## ordered InP₀.₇₅As₀.₁₂₅Sb₀.₁₂₅ (space group No. 38), neutral V_In center (next to 1 As, 2 P and 1 Sb), 32-atom cell, chemical potentials of the pure elements
hybrid DFT (HSE06) results
remark: doubtful: it includes the strain energy of another functional's geometry
E_form: 3.0 eV

## NbTa₂TiC₄ (space group No. 160), neutral Ti_Ta center (site 2 of 2), 32-atom cell, chemical potentials of the pure elements
DFT (PBEsol) results
E_form: -0.9 eV

## MnK₆Te₄ (space group No. 186), neutral V_Te center (7-fold site), 44-atom cell, chemical potentials of the pure elements
hybrid DFT (HSE06) results
remark: doubtful: it includes the strain energy of another functional's geometry
E_form: 4.1 eV

## ordered Cs₀.₅K₀.₅MgSb (space group No. 99), neutral Cuᵢ center, 24-atom cell, chemical potentials of the pure elements
hybrid DFT (HSE06) results
remark: doubtful: it includes the strain energy of another functional's geometry
E_form: 1.9 eV

## Pt₉MnSc₂ (space group No. 123), neutral Mn_Pt center (site 1 of 4), 24-atom cell, chemical potentials of the pure elements
PET-OMat-S (machine-learned potential) results
E_form: 0.0 eV

## CuIrLa₂Mg₄ (space group No. 38), neutral Irᵢ center, 24-atom cell, chemical potentials of the pure elements
N12 results
remark: doubtful: it includes the strain energy of another functional's geometry
E_form: -0.3 eV

## ordered ZnS₀.₆₂₅Se₀.₁₂₅Te₀.₂₅ (space group No. 156), neutral V_S center (site 5 of 5), 64-atom cell, chemical potentials of the pure elements
DFT (r2SCAN) results
E_form: 4.1 eV

## AgYSSe (space group No. 35), neutral V_Y center (next to 4 S and 2 Se), 32-atom cell, chemical potentials of the pure elements
optB88-vdW results
remark: doubtful: it includes the strain energy of another functional's geometry
E_form: 7.8 eV

## RuRhAl12 (space group Amm2), neutral B interstitial, 28-atom cell, from the pure elements
rVV10 results
remark: doubtful: it includes the strain energy of another functional's geometry
E_form: 1.4 eV

## Nb₂ScYGe₂ (space group No. 99), neutral Sc_Y center, 24-atom cell, chemical potentials of the pure elements
SCAN results
remark: doubtful: it includes the strain energy of another functional's geometry
E_form: 0.1 eV

## WNi14Ga (space group P4/mmm), neutral Ni vacancy (site 2 of 5), 32-atom cell, from the pure elements
MACE-MPA-0 (machine-learned potential) results
E_form: 1.2 eV

## FeGe₂ (space group No. 136), neutral Cᵢ center, 24-atom host supercell, Ge-rich regime
PET-OMat-S (machine-learned potential) results
E_form: 2.5 eV